DFT results

| Compound | Case | Method | Remark | Infrared intensity I⊥ (per cell, field perpendicular to the surface plane) [km/mol] |
|---|---|---|---|---|
| a-SiO2 with 4.1 surface OH sites per nm² | band of the antisymmetric C-H stretch of CH2 bonded to C and N (mixed with the antisymmetric C-H stretch of CH3 bonded to N; one mode per cell) at the reacting site after the step (O)2Hf(NEtMe)2* + H2O → (O)2Hf(NEtMe)(OH)* + HNEtMe (earlier: Hf(NEtMe)4 binds at O-H and loses NEtMe as HNEtMe, then the grafted group loses NEtMe as HNEtMe to another O-H), cell area 1.5 nm² | r²SCAN+rVV10 | not checked against measurements; one small patch, and a learned potential made the glass; the product may have lower forms | 7.1 |